Calculated properties

Task: estimate the a calculation of the electrons' pair interaction (RPA screening on LDA's bands) result for HfNi3Ge2 [C2/m, #12].
Answer: electron-electron repulsion parameter μ 0.31

Q: What does a calculation of the electrons' pair interaction (RPA screening on LDA's bands) give for B2 RuGa [Pm-3m]?
A: The electron-electron repulsion parameter μ is 0.48.